Formula & Space group & Method & Remark & Energy of mixing from Sr2LiPd4Sb3 and Sr2HgPd4Sb3 in the P-4m2 structure [meV/atom] \\
\hline
Sr4LiHgPd8Sb6 & I-42m & TM & doubtful: it includes the strain energy of another functional's geometry & -3.478 \\